formula  method  remark  Al atom height h relative to the outer atomic plane of the sheet at charge +1 [Å]  Bader charge of the Al atom in charge state +1 [e]  total spin magnetisation (q = -1) [μ_B]  d_NN(Al–Hf), q = -1 [Å]  Bader charge of the Al atom in charge state -1 [e]
Al on S's site in free-standing monolayer 1T-HfS2  HSE06  such sites, shapes and spins missed their lab check  0.97  0.55  2  2.86  -0.32